Computed values

Calculations on the gas-phase dissociative electron attachment e⁻ + SiF(OSiH3) → SiF⁻ + SiH3O with ωB97M-V//ωB97X-D3(BJ) (remark: not checked against measurements) yield an Eth (thermochemical, 0 K) of 4.97 eV. Calculations on the gas-phase dissociative ionization e⁻ + SnMeBr2 → SnBr2⁺ + CH3 + 2 e⁻ with CCSD(T)//ωB97X-D3(BJ) (remark: not checked against measurements) yield an Eth (thermochemical, 0 K) of 10.51 eV. With CCSD(T)//ωB97X-D3(BJ), we obtain for the gas-phase ion-pair formation e⁻ + SnMe(OMe) → Sn(OMe)⁺ + CH3⁻ + e⁻ (remark: not checked against measurements) an Eth (thermochemical, 0 K) of 8.85 eV. Calculations on the gas-phase electron-impact dissociative ionization CFClI2 + e⁻ → I⁺ + CFClI + 2e⁻ with CCSD(T)//ωB97X-D3(BJ) yield an Eth (thermochemical, 0 K) of 12.07 eV.